Computed values

When PbSe (Fm-3m) is measured, the band gap is 0.26 eV (rocksalt, direct).
Q: What does GW (G₀W₀@PBEsol) give for rock salt lead selenide?
A: The calculated energy gap is 0.59 eV.

Q: What does PET-OMat-S+D3(BJ) (machine-learned potential) give for MgZnO2 (P-4m2) (-1.6% biaxial strain in the (100) plane)?
A: The E_strain is 4.049 meV per atom and the mean in-plane stress (negative in compression) is -3.370 GPa.